1. YRhIn2 (Cmcm): HSE06 (remark: doubtful) density of electronic states g(E) within roughly 0.2 eV on either side of the Fermi level 0.450 states/eV per atom
2. Si5C (I-4m2), at 2.5 GPa: GFN1-xTB (tight binding) density of electronic states g(E) within roughly 0.2 eV on either side of the Fermi level 0.068 states/eV per atom
3. Co3PdC (Pm-3m): r2SCAN density of electronic states g(E) within roughly 0.2 eV on either side of the Fermi level 0.546 states/eV per atom, electron spin polarization in an energy window around E_F -57.35 %, max. atomic spin moment m_s 1.792 Bohr magnetons
4. Sr2AuCoSi2 (P-4m2): HSE06 (remark: not the ground state) density of electronic states g(E) within roughly 0.2 eV on either side of the Fermi level 0.381 states/eV per atom, electron spin polarization in an energy window around E_F -0.14 %, max. atomic spin moment m_s 1.924 Bohr magnetons
5. WMoSn (I4/mmm), +1% equibiaxial strain in (001), other strain components zero: HSE06 density of electronic states g(E) within roughly 0.2 eV on either side of the Fermi level 0.235 states/eV per atom, strain energy 5.014 meV/atom, average in-plane stress (tensile positive) 4.327 GPa
6. LaPd4Ag2 (I4/mmm): HSE06 density of electronic states g(E) within roughly 0.2 eV on either side of the Fermi level 0.333 states/eV per atom
7. HfWTi2C4 (Pmmm): AM05 density of electronic states g(E) within roughly 0.2 eV on either side of the Fermi level 0.333 states/eV per atom
8. Cu6AuAl (P-6m2): PBEsol (remark: doubtful) density of electronic states g(E) within roughly 0.2 eV on either side of the Fermi level 0.254 states/eV per atom
9. Ca2PtGaO6 (R-3), at 12 GPa: HSE06 density of electronic states g(E) within roughly 0.2 eV on either side of the Fermi level 0.265 states/eV per atom
10. Cd2SnPbGe2P2As2 (P1): SCAN density of electronic states g(E) within roughly 0.2 eV on either side of the Fermi level 0.080 states/eV per atom
11. YScPtPd (F-43m): optB86b-vdW density of electronic states g(E) within roughly 0.2 eV on either side of the Fermi level 0.634 states/eV per atom, average band velocity magnitude at E_F 5.812 10⁵ m/s
12. Au2In2B (Immm), on the lattice of Ir2In2B: HSE06 density of electronic states g(E) within roughly 0.2 eV on either side of the Fermi level 0.280 states/eV per atom
13. Pd2Ge (P4/nmm): PBEsol density of electronic states g(E) within roughly 0.2 eV on either side of the Fermi level 0.179 states/eV per atom, ħω_p (directional average) 3.174 eV, in-plane Drude plasma frequency 3.396 eV, Drude ħω_p (c-axis component) 2.675 eV, ρ × λ (directional average) 29.14 10⁻¹⁶ Ω m², in-plane ρλ product 23.94 10⁻¹⁶ Ω m²
14. Ru4Zn2SnGe (P4/mmm): r2SCAN density of electronic states g(E) within roughly 0.2 eV on either side of the Fermi level 0.958 states/eV per atom
15. BaZnSnSi2 (I-4m2): r2SCAN density of electronic states g(E) within roughly 0.2 eV on either side of the Fermi level 0.358 states/eV per atom, ħω_p (directional average) 4.586 eV, in-plane Drude plasma frequency 5.518 eV, Drude ħω_p (c-axis component) 1.486 eV, ρ × λ (directional average) 18.04 10⁻¹⁶ Ω m², in-plane ρλ product 12.71 10⁻¹⁶ Ω m²
16. ZrNiCuAl (F-43m): HSEsol density of electronic states g(E) within roughly 0.2 eV on either side of the Fermi level 0.286 states/eV per atom, average band velocity magnitude at E_F 5.131 10⁵ m/s